First-principles data

Cl–Si(100)(2×1) with one Si–Cl bond per dimer atom, surface Si atom (bonded to Cl and 2 Si, and to B of the adsorbate; 1.8 Å below the adsorbate-free surface's top heavy atom) beside reacted BH3 (inserted into a surface Si-Si bond), coverage 0.85 per nm² by HSE06 ΔSCF on r2SCAN+rVV10 geometries (remark: its lab check passed, but had no case like this; other products may be lower) -> core-level Si 2p3/2 binding energy (from the vacuum level of the adsorbate-free surface, calibrated to one measured line) 106.93 eV, core-level Si 2p3/2 binding-energy shift (relative to the substrate's own line) 1.86 eV